DFT results

## gaseous BaCl2, name: barium dichloride
B2GP-PLYP-D3(BJ)//ωB97X-D3(BJ) results
remark: not checked against measurements
first vertical ionization energy: 9.83 eV
adiabatic ionization energy: 8.88 eV
vertical electron affinity EA_v: 0.85 eV
AEA: 0.96 eV
VDE of the anion: 1.00 eV

## wurtzite GaN (P63mc), B on Ga's site next to a vacancy of Ga, charge -3, C1 symmetry
HSE06 at r2SCAN's lattice results
remark: the defect has a further local mode, which wasn't calculated; further local modes may be missing
length of the shortest B–N bond at the defect center: 1.516 angstrom

## gas-phase reaction Hf(MeCp)(NH2)3 → Hf(MeCp)(NH2)2 + NH2
a collision-limit estimate on ωB97M(2)//PBE0-D3(BJ) results
remark: not checked against measurements
upper bound on log10(k∞/s⁻¹) at 200 °C: -28.4
upper bound on log10(k∞/s⁻¹) at 300 °C: -20.3
upper bound on log10(k∞/s⁻¹) at 400 °C: -14.6

## wurtzite GaN with Sc on 37.5% of the cation sites, stress-free, one quasi-random Ga30Sc18N48 cell, lowest unconstrained path found for polarization reversal in 48 formula units
PBEsol results
remark: not checked against measurements
barrier height for polarization switching: 72.2 meV per formula unit

## amorphous In-Ga-Zn-O (In:Ga:Zn = 3:1:1), O atom (bonded to 2 In and 1 Ga; 3.74 Å from the defect) at an O vacancy (charge 0; the missing O was bonded to 2 In and 1 Ga; nearest metals Ga at 1.6 Å, In at 1.9 Å, In at 2.6 Å, In at 3.5 Å and In at 3.7 Å)
r²SCAN results
remark: not checked against measurements; a learned potential made the glass; it may ionize in a larger cell; with the core hole its sign may differ
O 1s XPS binding energy shift (initial-state approximation) referenced to the mean of all O sites in the defect-free film: -0.01 eV
initial-state O 1s core-level binding energy shift relative to the same atom in the defect-free structure: 0.03 eV

## layered hexagonal (held flat) AlN with Sc on 50% of the cation sites, clamped to the wurtzite phase's (0001) plane at +2% biaxial strain, one quasi-random Al24Sc24N48 cell
r2SCAN+rVV10 results
remark: not checked against measurements
lattice parameter a: 3.452 angstrom
unit-cell edge c: 4.387 angstrom

## non-crystalline InGaZnO₄ formed by cooling at 270 kelvin per picosecond, O atom (bonded to 1 In and 2 Ga; 2.68 Å from the defect) at an O vacancy (charge 0; the missing O was bonded to 1 In, 2 Ga and 1 Zn; nearest metals Ga at 1.5 Å, Zn at 1.7 Å, Ga at 2.4 Å, In at 2.5 Å and In at 3.5 Å)
HSE06 on r2SCAN geometries results
remark: such values missed their lab check; a learned potential made the glass
oxygen-17 quadrupolar coupling C_Q: -5.40 MHz

## Cu in place of Al at the Σ = 9 (221) symmetric tilt grain boundary (tilt axis [11̄0]) in CsCl-type RuAl, lowest-energy site, one solute atom per 0.80 nm²
r²SCAN results
d_min(Cu-Ru) at the Cu solute: 2.53 angstrom
d_min(Cu-Al) at the Cu solute: 2.62 angstrom
Cu solute charge from Bader analysis: -0.03 e
Hirshfeld spin moment of the Cu solute: 0.00 μ_B
volume of the Voronoi polyhedron around the Cu solute: 14.0 Å³